First-principles data

We ran MACE-MPA-0 (machine-learned potential) on BaMgSi (P63/mmc) and found that its bulk modulus is 37 GPa.
When tetragonal Mn$_4$NiAl$_5$ (P4/mmm) (biaxially strained by -2% in the (100) plane) is calculated with PBEsol+DMFT, the largest lasting moment of a d shell in the paramagnet is 2.398 μB and the largest instantaneous moment of a d shell is 2.857 μB.
When tetragonal ordered TaPtAl$_{0.5}$In$_{0.5}$ (P$\bar{4}$m2) is calculated with LDA (remark: doubtful), the static dielectric constant is 28.4.
When monoclinic CuAgIn$_2$S$_3$Te (Cm) is calculated with vdW-DF (remark: doubtful: the gap is so narrow that the bands may be crossed or inverted), the theoretical smallest direct gap is 0.072 eV.
When trigonal ordered CdS$_{0.5}$Se$_{0.25}$Te$_{0.25}$ (P3m1) (-3% [0001] uniaxial strain, lateral dimensions fixed) is calculated with r2SCAN (remark: without LO-TO splitting), the highest zone-center phonon frequency is 297 cm⁻¹.
When monoclinic yttrium selenide fluoride (C2/m) is calculated with RPA@r²SCAN, the formation energy is -3.09 eV per atom.
When cubic MnCo$_2$Pb (Fm$\bar{3}$m) (under uniaxial strain of +1.5% in the [001] direction) is calculated with PBEsol, the density of states within about 0.2 eV of the Fermi level is 0.408 states/eV per atom, the mean Fermi velocity is 4.892 10⁵ m/s, the largest spin moment on one atom is 3.191 μB, the energy relative to the unstrained cell is 0.974 meV/atom and the uniaxial stress, positive in tension is 1.500 GPa.
We ran PBEsol+U on tetragonal Ag$_4$NpO$_5$ (I4/m) and found that its volume is 14.2 Å³ per atom.